formula	case	method	newly formed Ge–F bond distance in the product state [Å]	newly formed Ge–H bond distance in the product state [Å]
Ge(110), with one F on each top Ge atom	etch step (*Ge)(*GeF)GeF2 + HF(g) → (*GeF)GeF3 + *GeH (HF breaking the Ge-Ge back bond; once the site has reacted with 1 F2), 1.36 nm² cell	r2SCAN+rVV10	1.76	1.54